DFT results

- AlCo2Mn (No. 225), (110) surface plane, 4.0 Å thin film: DFT (LDA) work function 4.66 eV
- Zn3TiZr2 (No. 123), (101) surface plane, 9.2 Å thin film: HISS work function 3.83 eV
- Ga2In2IrSr (No. 51), (001) surface plane, 14.5 Å thin film: DFT-HSE06 work function 3.09 eV
- Au3SrSi2 (No. 12), (100) surface plane, 21.9 Å thin film: DFT-HSE06 (remark: doubtful) work function 3.65 eV
- VMoS4, two-dimensional (2D) nanosheet: WC work function 6.04 eV
- V2Nb (No. 194), (10-10) surface plane, 13.1 Å thin film: DFT-r2SCAN work function 4.03 eV
- In2Ag2Au3 (No. 12), (100) surface plane, 5.9 Å thin film: BEEF-vdW work function 4.35 eV
- In4AuRh, (101) surface slab, approx. thickness: 7 Å, orientation: {111} (parent cubic basis): v2-sregTM work function 4.14 eV
- CoScC2 (No. 129), (100) surface plane, 5.0 Å thin film: DFT-PBEsol work function 4.03 eV
- IrRuBaAs2, (100) surface slab, approximately 8 Å thick, with Cu on the outermost Ru sites: DFT-r2SCAN work function 3.54 eV
- Mo8NbTa2 (No. 12), (001) surface plane, 20.5 Å thin film: r2SCAN+SOC work function 3.72 eV
- Zn2Au5 (No. 15), (001) surface plane, 7.3 Å thin film: DFT-PBEsol work function 5.01 eV
- YPtNi (P-62m), (10-10) surface, 11.7 Å film: DFT-HSE06 work function 3.29 eV
- delta′-Ti2N (No. 141), (101) surface plane, 3.7 Å thin film: r2SCAN+rVV10 work function 2.99 eV
- NbTaHf (No. 107), (100) surface plane, 8.4 Å thin film: WC work function 3.64 eV
- RuMoV (No. 129), (100) surface plane, 7.5 Å thin film: DFT-HSE06 work function 3.76 eV
- Fe2ThGe2 (No. 139), (101) surface plane, 7.5 Å thin film: DFT-PBEsol work function 4.48 eV
- VMoC (P3m1), (11-20) surface, 5.9 Å film: optB88-vdW work function 3.87 eV
- Zr8N3O2 (No. 12), (110) surface plane, 11.0 Å thin film: DFT-PBEsol work function 3.09 eV
- Pt2Rh5 (No. 139), (100) surface plane, 5.4 Å thin film: BLYP (remark: doubtful: the cells may differ in a second way, such as a distortion that only some of them made, so their differences needn't come from the stated change) work function 4.64 eV
- Y3Te2Se (No. 139), (110) surface plane, 5.9 Å thin film: DFT-PBEsol work function 3.29 eV
- IrCaP (No. 198), (001) surface plane, 12.3 Å thin film: DFT-r2SCAN work function 3.87 eV
- Pd4Te (No. 114), (001) surface plane, 11.5 Å thin film: DFT-HSE06 work function 4.84 eV
- Y6Sb5Se (No. 12), (010) surface plane, 6.4 Å thin film: DFT-PBEsol work function 3.97 eV
- PtSnGe (No. 216), (110) surface plane, 6.6 Å thin film: HISS work function 4.68 eV
- Al2Hf3, (100) surface slab, approximately 11 Å thick, with In on the outermost Al sites: DFT-PBEsol work function 3.93 eV
- Nb3As2P (No. 44), (010) surface plane, 10.2 Å thin film: DFT-r2SCAN work function 4.67 eV
- Pt2Ta, (001) surface slab, t_film ≈ 8 Å, surface ∥ parent {11-20}_hex: optB88-vdW work function 4.46 eV
- Zn2Ni6Ge, (10-10) surface slab, ca. 12 Å thick, in the ordered crystal's own setting: vdW-DF3-opt1 work function 5.07 eV
- SnScSr (No. 129), (100) surface plane, 9.5 Å thin film: DFT (LDA) work function 3.17 eV
- Pd6SnTe2 (P-62m), (10-10) surface, 19.3 Å film: DFT (LDA) work function 4.76 eV
- Sn2Mg2Ba (No. 129), (100) surface plane, 9.7 Å thin film: DFT-PBEsol work function 3.51 eV